Calculated properties

Al₂AsSb(100) surface [No. 115], thickness t = 14.8 Å by GGA-PBE → E_surf 0.59 J m-2
tungsten(IV) sulfide (WS₂), neutral vacancy on the tungsten sublattice (VW) in a sheet, 36-atom supercell by HSE → electron affinity χ 5.26 eV
zinc-blende ZnS, neutral vacancy on the sulfur sublattice (VS), 32-atom supercell by vdW-DF-cx → computed largest spacing between adjacent energy levels near the Fermi level 2.331 eV, computed energy of the lowest unoccupied state relative to the highest occupied state 2.331 eV [expt.: undoped ZnS (zincblende, F-43m): band gap 3.54 eV (300 K, direct)]
Cd2SeTe [Cm], Sb substituting for Se (site 3 of 3), 11.1% Sb by GGA-PBE → cell length a 15.15 angstrom, b lattice parameter 4.551 angstrom, length of lattice vector c 12.80 angstrom, average bond length at the dopant site (4 nearest neighbors) 2.790 angstrom, relative variation of the volume per atom 0.929 %
LaPd₂Si₂ [No. 139], aluminum-for-silicon substitution (AlSi), +1.5% equibiaxial strain parallel to (001), Al doping level 10% by GGA-PBE → cell length a 4.369 angstrom, length of lattice vector c 9.903 angstrom, average bond length at the dopant site (5 nearest neighbors) 2.557 angstrom, relative variation of the volume per atom 0.639 %
YBaCuFeO₅ [No. 99] by GGA-PBE (remark: doubtful) → N(E) within ~0.4 eV of E_F 0.243 states/eV per atom, spin polarization near E_F -15.14 %
lead sulphite (PbSO₃), isolated sheet by GGA-PBE → formation energy from the elements -1.17 eV atom⁻¹
Mo2S3Se [C2/m], sheet, 1 layer by LDA → cleavage energy E_cl 0.32 J m-2
MgAl₂ [No. 227], neutral antisite aluminum on the magnesium sublattice (AlMg), 48-atom simulation cell, Mg-rich chemical potentials by SCAN (remark: doubtful: it includes the strain energy of another functional's geometry) → E_f 0.39 eV
SnSi₂Ge₃ [No. 156], neutral vacancy on the tin sublattice (VSn), 24-atom supercell by r²SCAN → mean radial shift ⟨Δr⟩ of the defect's first neighbours (negative if inward) -0.305 angstrom, maximum host-atom displacement Δr_max 0.487 angstrom
Li₄CdP₂ [No. 166] by BLYP → hole eff. mass (directional harmonic avg.) 0.673 m0, G_H 18.09 GPa, isotropic Young's modulus in the Voigt–Reuss–Hill (VRH) scheme 45.27 GPa, second-order elastic constant C11 66.25 GPa, second-order elastic constant C12 11.00 GPa
La₂SSe₂(112̄0) surface [No. 187], thickness t = 4.6 Å by GGA-PBEsol → electron affinity χ 3.66 eV
SnPtS₄ [No. 164], antimony-for-platinum substitution (SbPt), site fraction 1/4 by r²SCAN+rVV10 (remark: doubtful: the moment doesn't fit the electron count, so bands are partly filled on this k-mesh) → total spin magnetic moment of the cell 0.844 μ_B, largest single-site spin moment (m_max) 0.074 μ_B
Ge₂PBr [No. 31] by GGA-PBE (remark: doubtful: the k-points may have missed a band edge, or a crossing of bands) → effective mass of electrons 0.28 m0
MoPb₂(0001) surface [No. 180], thickness t = 7.6 Å by EAM (force field) → E_surf -0.08 J m-2
rhombohedral lanthanum aluminium oxide by GGA-PBEsol (remark: doubtful) → hole eff. mass (directional harmonic avg.) 1.612 m0